{"compound": "ScGe2SbS5", "space_group": "P3m1", "system": "sheet, 1 layer", "method": "DFT (LDA)", "remark": "doubtful", "VBM depth below vacuum [eV]": 6.59}